Calculated properties

ZnPbSn2P3Sb (P1) by DFT-LDA => lowest Γ-point phonon frequency excluding acoustic modes (imaginary reported as negative) 54.44 cm-1
barium monoaluminate (BaAl2O4) (P6_322), +1.8% shear strain between [1-100] and [0001] by r²SCAN+D3(BJ)-ATM => lowest Γ-point phonon frequency excluding acoustic modes (imaginary reported as negative) 61.33 cm-1, one-third of the trace of the high-frequency dielectric tensor 2.861, polarization-averaged long-wavelength refractive index 1.692 [expt.: unstrained BaAl2O4 (P63): refractive index 1.683 (at 589 nm)]
KSbTe2 (R3m) by PET-OMat-S (machine-learned potential) => lowest Γ-point phonon frequency excluding acoustic modes (imaginary reported as negative) 63.71 cm-1
YCdAsSe (R3m) by r²SCAN => lowest Γ-point phonon frequency excluding acoustic modes (imaginary reported as negative) 30.50 cm-1
La2Hf2O5Se2 (I4/mmm) by MACE-MPA-0 (machine-learned potential) => lowest Γ-point phonon frequency excluding acoustic modes (imaginary reported as negative) 40.20 cm-1
aluminium niobate (AlNbO4) (Pnc2) by GGA-PBEsol => lowest Γ-point phonon frequency excluding acoustic modes (imaginary reported as negative) 144.2 cm-1, one-third of the trace of the high-frequency dielectric tensor 5.118, polarization-averaged long-wavelength refractive index 2.262
CsRbHCl (R3m), +1.6% biaxial strain in the (0001) plane, other dimensions held by DFT-LDA => lowest Γ-point phonon frequency excluding acoustic modes (imaginary reported as negative) 56.48 cm-1
A15 SnV3, +1% biaxial strain in the (001) plane by DFT-LDA => lowest Γ-point phonon frequency excluding acoustic modes (imaginary reported as negative) 87.93 cm-1